First-principles data

Calculations on gaseous VCl3(NMe2) (name: trichloro(dimethylamido)vanadium) with CCSD(T)//ωB97X-D3(BJ) (remark: not checked against measurements; a large triples correction; spin-contaminated) yield an IE_v of 8.46 eV and an electron affinity E(optimized neutral) − E(optimized anion) of 2.77 eV.

With B2GP-PLYP-D3(BJ)//ωB97X-D3(BJ), we obtain for gaseous Y(vinyl)3 (name: trivinylyttrium) (remark: not checked against measurements) an IE_v of 8.62 eV, an adiabatic IP (cation undergoes rearrangement) of 5.12 eV, an electron affinity E(optimized neutral) − E(optimized anion) of 0.36 eV and a first VDE of the corresponding monoanion of 0.77 eV.

Calculations on gaseous BMe2(OPh) (name: dimethyl(phenoxy)borane) with r²SCAN-D4//ωB97X-D3(BJ) (remark: not checked against measurements) yield an IE_v of 8.56 eV and an adiabatic ionisation energy of 8.08 eV.

Calculations on gaseous AlMe2(CH2SiMe3) (name: dimethyl(trimethylsilylmethyl)aluminium) with CCSD(T)//ωB97X-D3(BJ) yield an IE_v of 9.15 eV and an adiabatic ionisation energy of 8.32 eV.

With ωB97M-V//ωB97X-D3(BJ), we obtain for gaseous MnCp(CO)2(PF3) (name: dicarbonyl(cyclopentadienyl)(trifluorophosphine)manganese) (remark: not checked against measurements; the double hybrid and the other functionals disagree) an IE_v of 7.94 eV, an adiabatic ionisation energy of 7.42 eV, an electron affinity E(optimized neutral) − E(optimized anion) of 0.32 eV and a first VDE of the corresponding monoanion of 0.85 eV.

Calculations on gaseous SnH3(NHtBu) (name: (tert-butylamido)trihydridotin) with CCSD(T)//ωB97X-D3(BJ) (remark: not checked against measurements) yield an IE_v of 8.46 eV and an adiabatic ionisation energy of 7.85 eV.

With CCSD(T)//ωB97X-D3(BJ), we obtain for gaseous YCl3(NHMe2) (name: trichloro(dimethylamine)yttrium) (remark: not checked against measurements) an IE_v of 11.00 eV, a first adiabatic ionization energy (cation fragmented but still loosely held together) of 9.47 eV, an electron affinity E(optimized neutral) − E(optimized anion) of 0.47 eV and a first VDE of the corresponding monoanion of 1.29 eV.

With B2GP-PLYP-D3(BJ)//ωB97X-D3(BJ), we obtain for gaseous Co(vtms)(CO)2(NO) (name: dicarbonyl(nitrosyl)(vinyltrimethylsilane)cobalt) (remark: not checked against measurements; an electronic state is unsure) an IE_v of 8.47 eV.

With CCSD(T)//ωB97X-D3(BJ), we obtain for gaseous LaCl3(SMe2) (name: trichloro(dimethyl sulfide)lanthanum) (remark: not checked against measurements) an IE_v of 10.44 eV, an adiabatic ionisation energy of 9.01 eV, an EA_vert of 0.29 eV, an electron affinity E(optimized neutral) − E(optimized anion) of 0.87 eV and a first VDE of the corresponding monoanion of 1.26 eV.

With ωB97M-V//ωB97X-D3(BJ), we obtain for gaseous Cr(C6H6) (name: (benzene)chromium) (remark: not checked against measurements) an IE_v of 5.23 eV, an adiabatic ionisation energy of 5.02 eV, an EA_vert of 0.01 eV, an adiabatic EA with the anion optimized to a complex of weakly interacting fragments of 0.63 eV and a vertical photodetachment energy of the anion (loosely associated fragments) of 0.73 eV.

Calculations on gaseous Ni(OH)(dmap) (name: (1-dimethylamino-2-propoxo)(hydroxo)nickel) with B2GP-PLYP-D3(BJ)//ωB97X-D3(BJ) (remark: not checked against measurements; an electronic state is unsure) yield an IE_v of 8.99 eV.

With B2GP-PLYP-D3(BJ)//ωB97X-D3(BJ), we obtain for gaseous YH(NEtMe)2 (name: bis(ethylmethylamido)hydridoyttrium) (remark: not checked against measurements) an IE_v of 7.65 eV, an adiabatic IP (cation undergoes rearrangement) of 6.95 eV, an EA_vert of 0.17 eV, an electron affinity E(optimized neutral) − E(optimized anion) of 0.48 eV and a first VDE of the corresponding monoanion of 0.71 eV.

Calculations on gaseous V(NtBu)F3 (name: (tert-butylimido)trifluorovanadium) with ωB97M-V//ωB97X-D3(BJ) (remark: not checked against measurements; the double hybrid and the other functionals disagree) yield an IE_v of 10.63 eV.

With B2GP-PLYP-D3(BJ)//ωB97X-D3(BJ), we obtain for gaseous Pd(NH2)(hfac) (name: amido(hexafluoroacetylacetonato)palladium) (remark: not checked against measurements; spin-contaminated) an IE_v of 9.43 eV.

Calculations on gaseous SiF3(StBu) (name: (tert-butanethiolato)trifluorosilane) with CCSD(T)//ωB97X-D3(BJ) (remark: not checked against measurements) yield an IE_v of 9.91 eV, an adiabatic ionisation energy of 9.46 eV, an adiabatic EA with the anion optimized to a complex of weakly interacting fragments of 0.89 eV and a vertical photodetachment energy of the anion (loosely associated fragments) of 3.68 eV.

With r²SCAN-D4//ωB97X-D3(BJ), we obtain for gaseous Mo(CO)5(thf) (name: pentacarbonyl(tetrahydrofuran)molybdenum) (remark: not checked against measurements) an IE_v of 7.62 eV, an adiabatic ionisation energy of 7.40 eV, an EA_vert of 0.59 eV, an adiabatic EA with the anion optimized to a complex of weakly interacting fragments of 1.26 eV and a vertical photodetachment energy of the anion (loosely associated fragments) of 2.36 eV.

Calculations on gaseous SnH3(hmds) (name: (bis(trimethylsilyl)amido)trihydridotin) with B2GP-PLYP-D3(BJ)//ωB97X-D3(BJ) (remark: not checked against measurements) yield an IE_v of 8.55 eV, an adiabatic ionisation energy of 7.98 eV, an electron affinity E(optimized neutral) − E(optimized anion) of 0.05 eV and a first VDE of the corresponding monoanion of 1.83 eV.

Calculations on gaseous NbCl4(NCO) (name: tetrachloro(isocyanato)niobium) with CCSD(T)//ωB97X-D3(BJ) (remark: not checked against measurements) yield an IE_v of 11.01 eV, an adiabatic ionisation energy of 10.09 eV, an EA_vert of 2.82 eV, an electron affinity E(optimized neutral) − E(optimized anion) of 3.20 eV and a first VDE of the corresponding monoanion of 3.44 eV.

With PBE0-D3(BJ)//ωB97X-D3(BJ), we obtain for gaseous ScCl3(NMe3) (name: trichloro(trimethylamine)scandium) (remark: not checked against measurements) an IE_v of 10.28 eV, a first adiabatic ionization energy (cation fragmented but still loosely held together) of 9.01 eV, an electron affinity E(optimized neutral) − E(optimized anion) of 0.45 eV and a first VDE of the corresponding monoanion of 1.12 eV.

With ωB97M-V//ωB97X-D3(BJ), we obtain for gaseous V(SiMe3)Cl3 (name: trichloro(trimethylsilyl)vanadium) (remark: not checked against measurements) an IE_v of 8.33 eV, an adiabatic IP (cation undergoes rearrangement) of 6.50 eV, an EA_vert of 2.58 eV, an electron affinity E(optimized neutral) − E(optimized anion) of 3.23 eV and a first VDE of the corresponding monoanion of 3.74 eV.

With r²SCAN-D4//ωB97X-D3(BJ), we obtain for gaseous WO2(OtBu)2 (name: bis(tert-butoxo)dioxotungsten) (remark: not checked against measurements) an IE_v of 9.53 eV, an adiabatic ionisation energy of 9.35 eV, an electron affinity E(optimized neutral) − E(optimized anion) of 0.60 eV and a first VDE of the corresponding monoanion of 1.68 eV.

Calculations on gaseous MnCp(CO)(PF3) (name: carbonyl(cyclopentadienyl)(trifluorophosphine)manganese) with r²SCAN-D4//ωB97X-D3(BJ) (remark: not checked against measurements; a ground state's spin is unsure) yield an IE_v of 7.28 eV, an adiabatic ionisation energy of 7.02 eV, an EA_vert of 1.27 eV and an electron affinity E(optimized neutral) − E(optimized anion) of 1.81 eV.

With CCSD(T)//ωB97X-D3(BJ), we obtain for gaseous Ir(CO)(PMe3) (name: carbonyl(trimethylphosphine)iridium) (remark: not checked against measurements) an IE_v of 7.37 eV and a first VDE of the corresponding monoanion of 1.91 eV.

With B2GP-PLYP-D3(BJ)//ωB97X-D3(BJ), we obtain for gaseous MoO2H(iPr-amd) (name: (N,N'-diisopropylacetamidinato)hydridodioxomolybdenum) (remark: not checked against measurements) an IE_v of 8.44 eV, an adiabatic IP (cation undergoes rearrangement) of 6.48 eV, an electron affinity E(optimized neutral) − E(optimized anion) of 0.79 eV and a first VDE of the corresponding monoanion of 1.84 eV.